Calculated properties

Q: What does DFT-r2SCAN give for W at the Σ5 (310)[001] symmetric tilt grain boundary in fcc Cu (1.24 solute atoms per nm²) (remark: this method missed its lab check)?
A: The impurity segregation energy at its preferred segregation site, relative to its preferred site in bulk copper (negative if bound) is -0.72 eV.

Q: What does LAK on r2SCAN geometries give for an In atom (neighbours O at 2.03, 2.12 and 2.21 Å; nearest metal Ga at 3.00 Å; 3.94 Å from the defect) with the most spin in its sphere at an O vacancy holding one H (charge 0; as H on metal; the missing O was bonded to 3 In and 1 Zn; nearest metals In at 2.1 Å, Zn at 2.3 Å, In at 2.5 Å, In at 2.8 Å and Ga at 3.0 Å) in amorphous InGaZnO<sub>4</sub> (a-InGaZnO<sub>4</sub>) (remark: not checked against measurements; a learned potential made the glass; the isotropic part lacks core polarization; this form is never the stable one in HSE06)?
A: The isotropic hyperfine interaction with the indium-115 nucleus is 6890 MHz, the principal ¹¹⁵In hyperfine coupling constant of least magnitude is 6785 MHz, the principal ¹¹⁵In hyperfine coupling constant of intermediate magnitude is 6789 MHz and the largest-magnitude eigenvalue of the In-115 hyperfine matrix is 7096 MHz.

Q: What does DFT-HSE06 give for S<sub>Si</sub> in silicon (charge +1, spin 1/2, about C3v symmetry, nucleus: Si with 4 Si at 2.35 to 2.37 Å, 3.76 Å from the atom with the most spin, mean of 6 alike) (remark: the isotropic part lacks core polarization)?
A: The ²⁹Si a<sub>iso</sub> is -9.63 MHz and the ²⁹Si dipolar hyperfine coupling T (A∥ = a<sub>iso</sub> + 2T) is -0.59 MHz.

Task: estimate the rev-vdW-DF2 result for the reaction CH3N* → CH3* + N* on Si-terminated TaSi2(10-12) (remark: the surface itself rearranges).
Answer: transition-state C–N bond length for the bond being broken 2.08 Å, abs(ν<sub>imag</sub>) at the TS, rigid slab 630 1/cm, q<sub>Bader</sub>(ads) at the TS -1.52 e and ZPE(TS) − ZPE(reactant state) -0.12 eV

Q: What does r2SCAN on HSE06 geometries give for the C<sub>Si</sub>–Ge<sub>Si</sub> complex in quartz (silicon dioxide) [#154] (charge +1, spin 1/2, about C1 symmetry, nucleus: Si with 4 O at 1.61 to 1.62 Å, 3.49 Å from the atom with the most spin) (remark: the isotropic part lacks core polarization)?
A: The ²⁹Si a<sub>iso</sub> is 2.61 MHz and the ²⁹Si dipolar hyperfine coupling T (A∥ = a<sub>iso</sub> + 2T) is -0.49 MHz.

Task: estimate the LAK on r2SCAN geometries result for a Zn atom (bonded to 4 O at 1.88 to 2.38 Å) in a-In-Zn-O (cation ratio In:Zn = 5:1) (pristine, quenched model 1) (remark: such values missed their lab check; a learned potential made the glass).
Answer: ⁶⁷Zn quadrupole coupling C_Q (eQV_zz/h) 41.0 MHz

Task: estimate the r2SCAN+rVV10//rev-vdW-DF2 result for gaseous Zn2(C8H18NO)2(Et)2 in the saturated vapor over solid Zn2(C8H18NO)2(Et)2 (C8H18NO has SMILES CC(CN(C)C)C(C)(C)[O-]) (molecular crystal, space group P21/c, 2 formula units per primitive cell) (remark: the same calculation in rev-vdW-DF2 missed its lab check on differences between like compounds; melting and decomposition are ignored).
Answer: mole fraction in the saturated vapor at a total pressure of 1 Torr 1

Task: estimate the CCSD(T) with measured sublimation enthalpies result for the reaction Rh(EtCp)(chd)(g) + 2 HCHO(g) → Rh(s) + C6H6(g) + 7/2 C2H2(g) + 2 CO(g) + 4 H2(g) (chd: 1,3-cyclohexadiene).
Answer: enthalpy change of the reaction at 298 K 7.36 eV

Task: estimate the HSE06 on r2SCAN+rVV10 geometries result for wurtzite Al0.75Sc0.25N with Zn on 4.17% of the cation sites and O on 4.17% of the anion sites (stress-free, one quasi-random Al34Sc12Zn2N46O2 cell) (remark: this method missed its lab check).
Answer: theoretical E<sub>gap</sub> (counting any defect levels) 4.49 eV

Task: estimate the r2SCAN + T-matrix and Boltzmann transport result for F<sub>P</sub> in indium(III) phosphide (charge state +2, off-center F, free-carrier scattering neglected, defect concentration 1×10²⁰ cm⁻³) (remark: this method missed its lab check on dopants that give free carriers; the defect's scattering is probably a little low; rough, as a distortion around the defect is nearly unstable).
Answer: lattice thermal conductivity κ<sub>L</sub> at 200 K 17.5 W/(m K), lattice thermal conductivity κ<sub>L</sub> at 400 K 11.2 W/(m K) and lattice thermal conductivity κ<sub>L</sub> at 600 K 8.39 W/(m K)

Q: What does DFT-r2SCAN give for the fcc Rh(111) / 4 atomic planes of rock-salt TiC(001) / fcc Rh(111) junction (listed from the bottom up, matched at 15:10:15 surface cells, strained by up to 1.4%, each crystal's close-packed rows turned from the last one's by 4° then 4°, the two leads twinned) (remark: an idealized interface)?
A: The Bader charge per area on the lower Rh (positive = electron loss) is -1.2 e/nm², the TiC net Bader charge per unit interface area is 2.5 e/nm² and the net sheet charge density of the upper Rh (Bader partitioning) is -1.2 e/nm².

Task: estimate the PBEsol on HSE06 geometries result for the model's 3 Si atoms bonded to three Si and one O in the Si in a stack of SiO<sub>2</sub> film on the Si(001) substrate in model 3 (remark: atoms' shifts narrowly missed their lab check; one small model of the interface; the frozen core made Si's shifts 12% too large in test molecules).
Answer: site-averaged Si 2p XPS binding energy shift from the mean peak position inside the Si (initial-state approximation) 0.34 eV, min. initial-state Si 2p CLS (vs. Si interior average) 0.08 eV and highest Si 2p binding energy shift in the initial-state approximation, referenced to the average inside the silicon 0.60 eV

Task: estimate the DFT-HSE06 result for Mn<sub>Zn</sub> in zinc(II) oxide (net spin moment: 4 μB for charge +1, 5 μB for charge 0) (remark: the carrier changes its orbital on the way; such barriers missed their lab check, and real ones can be far lower).
Answer: Marcus activation energy for electron capture by the defect in charge state +1 0.02 eV and Marcus hole-capture barrier, q = 0 0.00 eV

Task: estimate the ωB97M-V//ωB97X-D3(BJ) result for the gas-phase dissociation SnH(NMe2)⁻ → Sn(NMe2)⁻ + H (remark: not checked against measurements).
Answer: reaction energy for dissociation at 0 K 2.70 eV

Task: estimate the DFT-HSE06 result for Mg<sub>i</sub> migration in gallium(III) nitride (path: the lowest for long-range travel, charge +2) (remark: a rival form or path lies close; not checked against measurements).
Answer: lowest eigenvalue of the saddle-point elastic dipole tensor relative to the orientation-averaged ground state (positive for lattice expansion) 1.3 eV, intermediate principal component of the activation elastic dipole, saddle point minus orientation-averaged ground state (positive if it expands the crystal) 9.1 eV and maximum eigenvalue of the elastic dipole difference P<sub>saddle</sub> − ⟨P<sub>gs</sub>⟩, with ⟨ ⟩ the average over orientations (positive = expansive) 9.1 eV

Task: estimate the DFT-r2SCAN result for Rh<sub>Hf</sub> in monoclinic hafnium dioxide [#14] (total magnetization (μB): 0 for q = -3, 1 for q = -4, metastable minimum for q = -3) (remark: a lower electronic state was found; one charge is never the lowest (negative U); the host also self-traps holes; such energies were too low in their lab check).
Answer: vertical emission energy for radiative hole capture at charge state -4 2.58 eV

Task: estimate the r2SCAN+rVV10//rev-vdW-DF2 result for ScCp2Cl adsorbed on Sc/Si-terminated ScSi(010) (axes c < a < b) (remark: the same calculation in rev-vdW-DF2 missed its lab check).
Answer: E<sub>ad</sub> (negative = bound) -2.55 eV and formation energy relative to Sc(s), CH<sub>4</sub>(g), HCl(g) and H<sub>2</sub>(g) 6.28 eV

Task: estimate the DFT-HSE06 result for N<sub>i</sub> in monoclinic zirconium oxide [#14] (charge 0, spin 1/2, about C1 symmetry, nucleus: O with 3 Zr at 2.05 to 2.13 Å, 3.68 Å from the atom with the most spin) (remark: this charge is never the stable one).
Answer: ¹⁷O HFC principal value A<sub>ii</sub> (lowest in magnitude) -0.94 MHz, intermediate-magnitude principal value of the ¹⁷O hyperfine tensor -1.06 MHz, ¹⁷O A-tensor eigenvalue of largest magnitude -5.80 MHz and core-polarisation term of the isotropic ¹⁷O HFCC 1.14 MHz

Task: estimate the ωB97X-D3(BJ) result for the gas-phase reaction MoO<sub>2</sub>F<sub>2</sub> + HCl → MoO<sub>2</sub>ClF + HF.
Answer: reacting Mo-F bond length in reactant 1 1.84 Å, Mayer bond order of the reacting Mo-F bond in the first reactant 0.82, net charge on the Mo atom in reactant 1 by Hirshfeld partitioning 1.10 e, H–Cl bond length (reacting bond, second reactant) 1.28 Å and Mayer bond index for the H-Cl bond that reacts in the second reactant 0.99

Task: estimate the rev-vdW-DF2//r2SCAN+rVV10 result for the reaction Ru(tmm)(CO)3 → Ru(tmm)(CO)2* + CO* (Ru(tmm)(CO)3 = tricarbonyl(trimethylenemethane)ruthenium) at a full inhibitor layer of bis(dimethylamino)dimethylsilane (bound by SiMe2(NMe2)2 → SiC4H12N* + C2H6N*; 1.1 per nm²) on TiN(100) (clean surface) (surface cell area 1.78 nm²) (remark: not checked against measurements).
Answer: ΔE<sub>r</sub> for forming the adsorbed products from the non-interacting reactants 0.48 eV

Task: estimate the DFT-r2SCAN result for an O vacancy near the amorphous-Al<sub>2</sub>O<sub>3</sub>/bixbyite-In<sub>2</sub>O<sub>3</sub>(001) interface (2.4 Å into the bixbyite In2O3 from interface 1, at a site bonded to 4 In) (remark: one site in one model; one charge is only metastable; the same calculation in HSE06 missed its lab check).
Answer: +2/+1 ionization level above the VBM of bixbyite In<sub>2</sub>O<sub>3</sub> 2.06 eV, +2/0 ionization level above the VBM of bixbyite In<sub>2</sub>O<sub>3</sub> 1.97 eV and +1/0 ionization level above the VBM of bixbyite In<sub>2</sub>O<sub>3</sub> 1.87 eV

Task: estimate the DFT-r2SCAN result for polar orthorhombic (Pca21) ZrO<sub>2</sub> with Y on 6.25% of the cation sites and Ta on 6.25% of the cation sites (σ = 0, single SQS configuration, Zr<sub>28</sub>Y<sub>2</sub>Ta<sub>2</sub>O<sub>64</sub>) (remark: not checked against measurements).
Answer: average high-frequency dielectric constant ε<sub>∞</sub> 5.02

Task: estimate the transition-state theory on rev-vdW-DF2//r2SCAN+rVV10 result for the reaction [C6H13S]* + MoO2Cl2 → Cl* + [C6H13S]MoO2Cl at a full inhibitor layer of hexanethiol (bound by HexSH + OH* → C6H13S* + H2O; 4.5 per nm²) on non-crystalline Al<sub>2</sub>O<sub>3</sub> with 7.2 surface OH groups per square nanometer (cell footprint 1.11 nm², gas pressure set to 10 Pa) (remark: not checked against measurements; from a constrained structure, not a true saddle; one patch of a glass that a learned potential made; the separated products may be too high; the slab has a lower form; with estimated vibrations).
Answer: log10(r<sub>net</sub> / s⁻¹) per site at 250 °C, competing reactions neglected -1.8, log10(r<sub>net</sub> / s⁻¹) per site at 400 °C, competing reactions neglected -1.5 and log10(r<sub>net</sub> / s⁻¹) per site at 550 °C, competing reactions neglected -1.2

Q: What does ωB97X-D3(BJ) give for gaseous GeF4(thf) (name: tetrafluoro(tetrahydrofuran)germanium)?
A: The distance between the central Ge atom and a coordinating F atom is 1.727 Å, the distance between the germanium and oxygen atoms is 2.090 Å, the smallest ∠(F–Ge–F) is 97 deg, the largest F–Ge–F bond angle is 121 deg, the smallest angle subtended at germanium by its fluorine and oxygen neighbours is 82 deg and the maximum F-Ge-O angle is 179 deg.